Formula; Space group; Case; Theory; Remark; Result
PdPtSi2; No. 26; -; MACE-MPA-0 (machine-learned potential); without LO-TO splitting; ω_max(Γ) 348 1/cm
ZrSiS; P4/nmm; (100) surface, 8.9 Å film; PBEsol; -; workfunction 4.54 eV
ordered Al0.5Ga0.5N; No. 156; -; PET-MAD-S 1.6 (machine-learned potential); -; volume per atom 10.9 A^3/atom
InAlGaP3; No. 156; (11-20) facet, 4.0 Å thick film; PBEsol; -; EA 3.77 eV
Ru2TaScSi2; No. 31; -; PBE; -; "cell length a 4.010 angstrom; b 6.304 angstrom; c-axis lattice parameter 7.297 angstrom; ρ 8.718 g/cm³; mean distance to the closest neighbouring atom 2.535 angstrom; shortest interatomic distance 2.420 angstrom"
C15 V2Ta; -; neutral point defect N(i), 24-atom cell, Ta-rich growth conditions; PET-OMat-S (machine-learned potential); -; defect formation enthalpy ΔHf -1.13 eV
anatase-type ZrO2; No. 141; (001) facet, 5.4 Å thick film; PBE; -; VBM depth below vacuum 5.89 eV
AlAgSSe; No. 9; (010) facet, 8.2 Å thick film; PBEsol; -; surface energy per unit area 0.44 J/m²
ordered Ge0.5Si2.5N4; No. 82; neutral point defect V(Si) (site 2 of 2), 28 atoms/cell; HSE06; -; "calculated widest gap in the density of states around EF 2.301 eV; calculated highest occupied to lowest unoccupied eigenvalue gap 1.405 eV; net spin magnetic moment per cell 4 μB; maximum site-projected spin moment 0.518 μB"
ordered PtS0.5SeTe0.5; No. 6; -; r²SCAN+rVV10; doubtful: it includes the strain energy of another functional's geometry; formation energy -0.42 eV per atom
InAl3Ga2P4As2; No. 8; -; PBEsol; -; "hole eff. mass (directional harmonic avg.) 0.233 m_0; modulus of rigidity (Hill average) 42.36 GPa; Young's modulus (Voigt–Reuss–Hill average) 107.5 GPa; ω_max(Γ) of the simulation cell 434.4 1/cm; enthalpy of mixing ΔH_mix from the Cm end members GaAl2P2As and GaIn2P2As 3.608 meV per atom; Poisson's ratio (Hill) 0.268"
CaHfNP; R3m; -; LDA; doubtful: it includes the strain energy of another functional's geometry; formation energy -1.63 eV per atom
SnReS2Te2; No. 44; point defect As(Te) (3-fold site), 8.33% As doping; PBEsol; -; average DOS within approximately ±0.4 eV of the Fermi level 0.367 states/eV per atom
Sc6TaNbO14; C2; -; PBE; -; volume per atom 12.0 A^3/atom
Rh5Pt3; No. 139; -; PBE; -; formation energy -0.01 eV per atom
fluorite-type CuAl2; No. 225; (110) facet, 4.1 Å thick film; LDA; -; workfunction 4.58 eV